crystal & symmetry & functional & distance between the nearest chromium and bromine atoms [Å] & distance between the nearest thallium and bromine atoms [Å] & distance between the nearest cesium and bromine atoms [Å] \\
\hline
Cs3Tl3CrBr8 & C2/m & r²SCAN+U+rVV10 & 2.60 & 3.28 & 3.50 \\